When ZrAl2Ru3 (space group #164) is calculated with PBEsol (remark: doubtful), the energy of mixing ΔE_mix (reference states: ZrRu and AlRu, both in space group Pm-3m) is -17.96 meV per atom.
When Zr2AlRu3 (space group #164) is calculated with AM05 (remark: doubtful: it includes the strain energy of another functional's geometry), the energy of mixing ΔE_mix (reference states: ZrRu and AlRu, both in space group Pm-3m) is -41.37 meV per atom.